DFT results

1. Ba7B4Se13 (space group C2/c, monoclinic): r2SCAN+rVV10 enthalpy of formation -1.54 eV/atom
2. CeRhSb (space group Pnma): r2SCAN enthalpy of formation -1.09 eV/atom